Computed values

When NaAlAs (space group C2/m) (on the lattice of NaInAs) is calculated with DFT-PBEsol, the density of states within about 0.2 eV of the Fermi level is 0.070 states/eV per atom.